Simulation summary

* Zn on Al's site near the interface of amorphous Al2O3 on amorphous InGa3Zn2O8, 0.7 Å into the amorphous Al2O3 from interface 1, at a site bonded to 6 O: HSE06 (remark: one site in one model) integrated spin density in charge state -1 0.00 μ_B, distance from the Zn atom to its nearest bonded neighbor, O, in the -1 charge state 1.962 Å, atomic charge of Zn in the intrinsic atomic orbital basis, charge state -1 1.57 e
* inverse spinel SnZn₂O₄ (P4₁22), Ru substituting for Sn (RuSn): r2SCAN with HSE06 band edges (remark: the carriers may be the host's own; a charge may not be stable; a further charge may be stable) highest stable charge q 2 e
* perfect crystal of L12 Al3Sc, pulled perpendicular to (210) at 0 K, transverse strains and shear held at zero, in the smallest cell, which rules out slip: r²SCAN (remark: not checked against measurements) theoretical strength σ_th (maximum normal stress in tension) 17.1 GPa
* wurtzite AlN (P63mc), Hf on Al's site next to Zr on Al's site, charge -1, spin 1/2, about Cs symmetry, nucleus: Al with 4 N at 1.80 to 1.92 Å, 3.22 Å from the atom with the most spin, mean of 2 alike: DD-PBE0 on HSE06 geometries (remark: the isotropic part lacks core polarization) isotropic hyperfine parameter a for ²⁷Al 25.2 MHz, b(²⁷Al) = (A_∥ − A_iso)/2 1.46 MHz
* β-Ga2O3 (C2/m), Ag on Ga's site, charge 0, spin 1, on the Ga site with 6 O at a mean 2.00 Å, about Cs symmetry, nucleus: Ga with 4 O at 1.83 to 1.86 Å, 3.36 Å from the atom with the most spin, mean of 2 alike: HSE06 (remark: the isotropic part lacks core polarization) smallest-magnitude principal value of the ⁶⁹Ga hyperfine tensor -8.36 MHz, ⁶⁹Ga principal hyperfine coupling constant (second largest in magnitude) -11.1 MHz, largest-magnitude principal value of the ⁶⁹Ga hyperfine tensor -11.9 MHz
* one F atom replacing one O atom in amorphous Ga-Zn oxide (Ga:Zn atomic ratio 2:1), site-averaged, Fermi level at the conduction band minimum (n-type limit), ½F₂ and ½O₂ references: DD-PBE0 (remark: a learned potential made the glass; not checked against measurements) defect formation energy E^f[X^q] for q = +1 0.47 eV, defect formation energy E^f[X^q] for q = -1 -0.04 eV
* Mo(110), with half a layer of O in threefold hollows (2×1), C atom (bonded to 2 H, O and C; C-O 1.47 Å, C-C 1.51 Å; one of 2 alike) of intact adsorbed Si(OEt)4, coverage 0.89 per nm²: r2SCAN+rVV10 (remark: at best metastable, as a reacted form is lower) smallest bond length d(C–H) 1.09 Å, longest C–H bond length 1.10 Å, height above the topmost non-hydrogen atom of the adsorbate-free surface 2.0 Å
* one Rh atom filling a monovacancy 2.2 Å beneath the Ti(0001) surface: BEEF-vdW on rescaled rev-vdW-DF2 geometries (remark: the same calculation in rev-vdW-DF2 missed its lab check on pure metals; magnetic, but relaxed without spin) Rh_Ti defect formation energy with chemical potentials from solid Rh and solid Ti -0.91 eV, solute segregation energy (zero at the corresponding site 4.5 Å deep, negative where this site is more stable) 0.11 eV
* nitrogen substituting for oxygen near the interface of amorphous SiO₂ on amorphous InGaZnO₄, 6.5 Å into the amorphous InGaZnO4 from interface 1, at a site bonded to 1 Ga + 1 In + 1 Zn, Fermi level at the VBM of amorphous InGaZnO4, against N2 molecules and O2 molecules: HSE06 (remark: one site in one model; includes a wider rearrangement of the stack; a lower state of another sort isn't counted; not converged with the cell's size; an unsure charge correction; not checked against measurements) E^f (q = +5) -6.59 eV
* AlN:Y (33.3 cat%), layered hexagonal structure with the layers fixed flat, film constrained in plane to the (0001) net of the wurtzite phase, equibiaxial strain +1%, alloy modeled by one Al₃₂Y₁₆N₄₈ SQS: HSE06 on r2SCAN+rVV10 geometries (remark: this method missed its lab check) theoretical bandgap (counting any defect levels) 2.60 eV
* Mo2N (I41/amd), Na migration by the interstitial mechanism: r²SCAN (remark: not checked against measurements; the host's order may not be its lowest; the perfect host can distort, which makes this less sure; the ideal crystal is unstable in this method) 3D migration barrier 0.73 eV, solution energy at the highest saddle point, relative to bulk Na 7.00 eV
* RuAl (Pm-3m), H-O pair (interstitial H and interstitial O), CsCl type structure, 108-site supercell, 2.99 Å apart, sharing no host neighbours, H beside 2 Ru and 2 Al, O beside 2 Al and 2 Ru: RPBE on rescaled r2SCAN geometries (remark: not checked against measurements) binding energy of the complex (positive if association is favoured) -0.020 eV
* adsorbate-free Pt (111) facet, surface Pt atom (bonded to 9 Pt, and to Si of the adsorbate; 0.1 Å above the adsorbate-free surface's top heavy atom) beside reacted Si2H6 (split into 2 × SiH (on Pt) and 4 × H (on Pt)), at a coverage of 0.94/nm²: RPBE ΔSCF on r2SCAN+rVV10 geometries (remark: its lab check passed, but had no case like this; other products may be lower) E_B(Pt 4f7/2) (E_F = 0, calibrated to one experimental line) 71.42 eV, Pt 4f7/2 relative binding energy (substrate line set to zero) 0.36 eV
* Be-doped Si (Fd-3m, 7.7×10²⁰ cm⁻³, 1.56 at.% substitutional Be), neutral dopants in a periodic supercell, undoped r2SCAN lattice parameters, without SOC: r²SCAN (remark: not checked against measurements) distance of E_F below the VB edge (undoped host, equal number of holes, jellium countercharge) 0.394 eV
* AlNi (Pm3̄m), Ru randomly substituted for Ni, mean over directions with stationary atoms, defect-to-lattice-site ratio 11.8:100, or 24% of the nickel positions: PBEsol + Kubo-Greenwood residual (zero-temperature) resistivity 47.2 micro-ohm cm, specific residual resistivity of the defects ρ_0/c 4.0 μΩ cm per % of sites
* zinc-blende GaAs, O-Mg pair (OAs–MgGa), ground-state configuration in each charge state: DD-r2SCAN relaxation volume of the defect with charge -1, electron chemical potential at the VBM -12.5 Å3, relaxation volume in charge state -1 with the Fermi level at the conduction band minimum -30.6 Å3, min. slope of formation energy vs. (001) biaxial tensile strain across orientational variants of the defect, q = -1, E_F = VBM 42 meV/%, maximum dE_f/dε over defect orientations for biaxial tensile strain in the (001) plane, q = -1, E_F at the VBM 117 meV/%, strain derivative of the defect formation energy for uniaxial stress along [110] (tensile strain positive), charge state -1, E_F at the VBM, minimum over defect orientations -17 meV/%, max ∂E_form/∂ε for [110] uniaxial stress, tension positive, maximum taken over orientations, charge state q = -1, ε_F = VBM 86 meV/%